Calculations on the (11-20) surface of Fe2CoNi in R3m (3.7 Å film) with hybrid DFT (HSE06) yield a calculated electronic band gap of 0.00 eV.
With DFT (PBEsol), we obtain for the (100) surface of O'3-NaNiO2 in C2/m (7.5 Å film) a calculated electronic band gap of 0.00 eV.
With DFT (r2SCAN), we obtain for the (100) surface of InAu3Sn in Pmmn (7.4 Å film) a calculated electronic band gap of 0.00 eV.
Calculations on a thin film exposing the (10-10) face of Sn2Pd6Si (about 12 Å thick (on the ordered crystal's own axes), with Ni for the outermost Pd) with DFT (PBEsol) yield a calculated electronic band gap of 0.00 eV.